Relaxed structures from a DFT study of the gas-phase oxygen transfer Ir(CH2CHCH2)(CO)2 + N2O → IrO(CH2CHCH2)(CO)2 + N2

They can include metastable forms and fragments. Learned potentials proposed many of the starting structures.

A free molecule (5 C, 5 H, 1 Ir and 3 O atoms, singlet), relaxed in ωB97X-D3(BJ):
14
pbc="F F F"
Ir -0.468 1.194 1.133
C 0.307 -0.681 0.603
H 1.331 -0.611 0.213
H 0.314 -1.222 1.56
C -0.622 -1.302 -0.384
H -1.608 -1.593 0
C -0.329 -1.492 -1.675
H -1.048 -1.95 -2.361
H 0.643 -1.202 -2.089
C 1.256 1.881 1.448
O 2.281 2.277 1.765
C -0.151 1.842 -0.611
O -0.088 2.204 -1.693
O -1.817 0.658 2.091

The products' complex (5 C, 5 H, 1 Ir, 2 N and 3 O atoms, singlet), relaxed in ωB97X-D3(BJ):
16
pbc="F F F"
Ir -0.354 0.212 -0.064
C 0.428 -0.76 -1.872
H -0.249 -1.175 -2.624
H 1.174 -1.447 -1.458
C 0.716 0.631 -1.917
H 0.16 1.275 -2.61
C 1.437 1.219 -0.843
H 2.239 0.649 -0.363
H 1.528 2.308 -0.814
C -1.89 -0.908 0.197
O -2.779 -1.604 0.349
C -0.717 1.413 1.389
O -0.895 2.122 2.263
N -1.186 -1.156 3.418
N -0.529 -1.812 3.99
O 0.917 -0.967 0.96
